[PBE0-D3(BJ)//ωB97X-D3(BJ)] gas-phase ligand scrambling AlH(C2H5)2 + AlH3 → 2 AlH2(C2H5) (remark: not checked against measurements): ΔHr(T = 298 K) = -0.3 kJ mol⁻¹
[r2SCAN-D4//ωB97X-D3(BJ)] vapor-phase conversion of RuHF4 and SiH4 into RuH2F3 and SiH3F by exchange of ligands (remark: not checked against measurements; a species has a lower, rearranged form; a species is a high-lying doublet, not what would really form): ΔHr(T = 298 K) = 11.6 kJ mol⁻¹
[CCSD(T)//ωB97X-D3(BJ)] gas-phase formation of RhClF5 and HF from RhF6 and HCl by protonolysis (remark: the same calculation in ωB97M-V missed its lab check on transition metals' reaction enthalpies): ΔHr(T = 298 K) = -44.1 kJ mol⁻¹
[PBE0-D3(BJ)//ωB97X-D3(BJ)] gas-phase formation of HfH4 and HCl from HfH3Cl and H2 by protonolysis (remark: the same calculation in ωB97M-V missed its lab check on transition metals' reaction enthalpies): ΔHr(T = 298 K) = 211.1 kJ mol⁻¹
[ωB97M-V//ωB97X-D3(BJ)] the gas-phase ligand exchange SiH2(OCH3)2 + AlH3 → SiH3OCH3 + AlH2(CH3O) (remark: not checked against measurements): ΔHr(T = 298 K) = -23.1 kJ mol⁻¹, ΔG_rxn (100 °C, 1 bar) = -32.9 kJ mol⁻¹, ΔG_rxn (200 °C, 1 bar) = -36.1 kJ mol⁻¹, ΔG_rxn (300 °C, 1 bar) = -39.5 kJ mol⁻¹, ΔG_rxn (400 °C, 1 bar) = -42.9 kJ mol⁻¹
[CCSD(T)//ωB97X-D3(BJ)] the gas-phase ligand exchange Hf(CH3O)4 + AlCl3 → Hf(CH3O)3Cl + Al(CH3O)Cl2 (remark: not checked against measurements): ΔHr(T = 298 K) = -21.0 kJ mol⁻¹
[ωB97M-V//ωB97X-D3(BJ)] gas-phase protolysis Rh(MeCp)(chd) + HI → Rh(chd)I + MeCpH, MeCpH: 1-methylcyclopentadiene, chd: 1,3-cyclohexadiene (remark: this method missed its lab check on transition metals' reaction enthalpies): ΔHr(T = 298 K) = 61.9 kJ mol⁻¹, ΔG_rxn (100 °C, 1 bar) = 43.8 kJ mol⁻¹, ΔG_rxn (200 °C, 1 bar) = 39.4 kJ mol⁻¹, ΔG_rxn (300 °C, 1 bar) = 35.1 kJ mol⁻¹, ΔG_rxn (400 °C, 1 bar) = 31.1 kJ mol⁻¹
[PBE0-D3(BJ)//ωB97X-D3(BJ)] gas-phase ligand exchange NiH(tmeda)Cl + AlH3 → NiH2(tmeda) + AlH2Cl, tmeda: tetramethylethylenediamine (remark: not checked against measurements; a ground state's spin is unsure): ΔHr(T = 298 K) = -10.2 kJ mol⁻¹
[PBE0-D3(BJ)//ωB97X-D3(BJ)] formation of IrCl2 and SiCl4 from IrCl3 and SiCl3 via gas-phase abstraction (remark: the same calculation in ωB97M-V missed its lab check on transition metals' reaction enthalpies; strong spin-orbit coupling is left out): ΔHr(T = 298 K) = -200.6 kJ mol⁻¹
[r2SCAN-D4//ωB97X-D3(BJ)] the gas-phase protolysis Ga(OH)2F + H2O → Ga(OH)3 + HF: ΔHr(T = 298 K) = 28.2 kJ mol⁻¹
[PW6B95-D3(BJ)//ωB97X-D3(BJ)] gas-phase formation of PH2SiCl3 and HCl from SiCl4 and PH3 by protonolysis: ΔHr(T = 298 K) = 63.5 kJ mol⁻¹
[PBE0-D3(BJ)//ωB97X-D3(BJ)] vapor-phase conversion of TiH3I and AlH3 into TiH4 and AlH2I by exchange of ligands (remark: not checked against measurements): ΔHr(T = 298 K) = 46.1 kJ mol⁻¹
[r2SCAN-D4//ωB97X-D3(BJ)] vapor-phase conversion of ZrHCl3 and AlH3 into ZrH2Cl2 and AlH2Cl by exchange of ligands (remark: not checked against measurements): ΔHr(T = 298 K) = 51.6 kJ mol⁻¹
[r2SCAN-D4//ωB97X-D3(BJ)] gas-phase protolytic ligand exchange between GaF3 and CH3C(O)OH forming Ga(CH3C(O)O)F2 and HF: ΔHr(T = 298 K) = -61.3 kJ mol⁻¹
[PBE0-D3(BJ)//ωB97X-D3(BJ)] gas-phase formation of Rh(PH2)Cl2 and HCl from RhCl3 and PH3 by protonolysis (remark: the same calculation in ωB97M-V missed its lab check on transition metals' reaction enthalpies; a ground state's spin is unsure): ΔHr(T = 298 K) = -86.4 kJ mol⁻¹
[ωB97M-V//ωB97X-D3(BJ)] reaction CoCl2 + (CH3)2NNH2 → Co(CH3N(CH3)NH)Cl + HCl in the gas phase (remark: this method missed its lab check on transition metals' reaction enthalpies): ΔHr(T = 298 K) = 62.7 kJ mol⁻¹, ΔG_rxn (100 °C, 1 bar) = 62.8 kJ mol⁻¹, ΔG_rxn (200 °C, 1 bar) = 62.7 kJ mol⁻¹, ΔG_rxn (300 °C, 1 bar) = 62.5 kJ mol⁻¹, ΔG_rxn (400 °C, 1 bar) = 62.2 kJ mol⁻¹
[CCSD(T)//ωB97X-D3(BJ)] the gas-phase insertion SiH2I2 + SiHCl → SiH2ClSiHI2: ΔHr(T = 298 K) = -192.6 kJ mol⁻¹
[ωB97M-V//ωB97X-D3(BJ)] the gas-phase oxidative addition MoCl4 + H2S → MoH(SH)Cl4 (remark: this method missed its lab check on transition metals' reaction enthalpies; a species has a lower, rearranged form; the bond is only partly broken in the product): ΔHr(T = 298 K) = 135.4 kJ mol⁻¹, ΔG_rxn (100 °C, 1 bar) = 191.8 kJ mol⁻¹, ΔG_rxn (200 °C, 1 bar) = 206.4 kJ mol⁻¹, ΔG_rxn (300 °C, 1 bar) = 220.8 kJ mol⁻¹, ΔG_rxn (400 °C, 1 bar) = 234.9 kJ mol⁻¹
[r2SCAN-D4//ωB97X-D3(BJ)] reaction Ru(C2H5)(C5H5)(CO)2 + GeH4 → RuH(C5H5)(CO)2 + GeH3CH2CH3 in the gas phase (remark: not checked against measurements): ΔHr(T = 298 K) = -47.1 kJ mol⁻¹
[CCSD(T)//ωB97X-D3(BJ)] gas-phase formation of TaBrCl4 and HBr from TaBr2Cl3 and HCl by protonolysis (remark: the same calculation in ωB97M-V missed its lab check on transition metals' reaction enthalpies): ΔHr(T = 298 K) = 0.7 kJ mol⁻¹
[ωB97M-V//ωB97X-D3(BJ)] gas-phase abstraction Rh(MeCp)(chd) + F → Rh(cyclo[C(CH2)CHCHCHCH])(chd) + HF, chd: 1,3-cyclohexadiene (remark: this method missed its lab check on transition metals' reaction enthalpies): ΔHr(T = 298 K) = -176.5 kJ mol⁻¹, ΔG_rxn (100 °C, 1 bar) = -183.0 kJ mol⁻¹, ΔG_rxn (200 °C, 1 bar) = -185.0 kJ mol⁻¹, ΔG_rxn (300 °C, 1 bar) = -187.0 kJ mol⁻¹, ΔG_rxn (400 °C, 1 bar) = -189.0 kJ mol⁻¹
[PBE0-D3(BJ)//ωB97X-D3(BJ)] reaction CoCl2 + HN(CH3)2 → Co(N(CH3)2)Cl + HCl in the gas phase (remark: the same calculation in ωB97M-V missed its lab check on transition metals' reaction enthalpies): ΔHr(T = 298 K) = 74.6 kJ mol⁻¹
[PW6B95-D3(BJ)//ωB97X-D3(BJ)] protonolysis of Si(CH3)3(N(CH3)2) by HBr in the gas phase, yielding SiBr(CH3)2(N(CH3)2) and CH4: ΔHr(T = 298 K) = -124.2 kJ mol⁻¹
[PBE0-D3(BJ)//ωB97X-D3(BJ)] gas-phase protolysis NbH3Cp2 + CH3OH → NbH2(CH3O)Cp2 + H2 (remark: the same calculation in ωB97M-V missed its lab check on transition metals' reaction enthalpies): ΔHr(T = 298 K) = 4.1 kJ mol⁻¹
[CCSD(T)//ωB97X-D3(BJ)] gas-phase protolytic ligand exchange between HfCl4 and CH3C(O)OH forming Hf(CH3C(O)O)Cl3 and HCl (remark: the same calculation in ωB97M-V missed its lab check on transition metals' reaction enthalpies): ΔHr(T = 298 K) = -24.7 kJ mol⁻¹
[PW6B95-D3(BJ)//ωB97X-D3(BJ)] the gas-phase silylation Co(Me-amd)2 + SiH4 → Co(Me-amd)(SiH3) + HMe-amd, HMe-amd: N,N'-dimethylacetamidine, Me-amd: N,N'-dimethylacetamidinate (remark: not checked against measurements): ΔHr(T = 298 K) = 114.7 kJ mol⁻¹
[PW6B95-D3(BJ)//ωB97X-D3(BJ)] the gas-phase ligand exchange Ga(C2H5)(CH3)2 + Al(CH3)3 → Ga(CH3)3 + Al(C2H5)(CH3)2 (remark: not checked against measurements): ΔHr(T = 298 K) = 3.0 kJ mol⁻¹
[CCSD(T)//ωB97X-D3(BJ)] vapor-phase oxidative addition (OA) step RuCl4 + N2H4 → Ru(NH2)2Cl4 (remark: the same calculation in ωB97M-V missed its lab check on transition metals' reaction enthalpies; a ground state's spin is unsure; spin-contaminated; a species has a lower, rearranged form; the path may end in a higher isomer of the product): ΔHr(T = 298 K) = -44.2 kJ mol⁻¹
[PBE0-D3(BJ)//ωB97X-D3(BJ)] gas-phase protolysis Ti(CH3)2Cp2 + HCOOH → Ti(HCOO)(CH3)Cp2 + CH4 (remark: the same calculation in ωB97M-V missed its lab check on transition metals' reaction enthalpies): ΔHr(T = 298 K) = -162.0 kJ mol⁻¹
[PBE0-D3(BJ)//ωB97X-D3(BJ)] gas-phase reaction HfCp2Cl2 + cyclo[OSiH2OSiH2] → Hf(OSiH2OSiH2(cyclo[CHCHCHCHCH]))CpCl2, second reactant: a molecular model of a siloxane ring of two Si; surface modeled: silica (remark: not checked against measurements): ΔHr(T = 298 K) = -75.6 kJ mol⁻¹
[PW6B95-D3(BJ)//ωB97X-D3(BJ)] the gas-phase ligand exchange Hf(N(CH3)2)3Cp + Al(CH3)3 → Hf(N(CH3)2)2(CH3)Cp + Al(N(CH3)2)(CH3)2 (remark: not checked against measurements): ΔHr(T = 298 K) = 0.5 kJ mol⁻¹
[PBE0-D3(BJ)//ωB97X-D3(BJ)] the gas-phase protolysis SiBr2F2 + HF → SiBrF3 + HBr: ΔHr(T = 298 K) = -55.0 kJ mol⁻¹